Calculated properties

BaNiGe [Cmce, #64], (001) surface, slab thickness = 3.9 Å
functional: GGA-PBEsol
EA: 3.84 eV

ZnVO3 [P-1], (001) surface, 10.0 Å film
functional: GGA-PBEsol
EA: 4.58 eV

MnPt$_{3}$O$_{8}$, neutral O vacancy (next to 3 Pt) in a sheet, 36 atoms/cell
functional: r2SCAN meta-GGA
remark: not the ground state
EA: 6.04 eV

Cu$_{2}$HgSiS$_{3}$Se [Cm, #8], (010) surface, slab thickness = 15.5 Å
functional: MS0
EA: 4.65 eV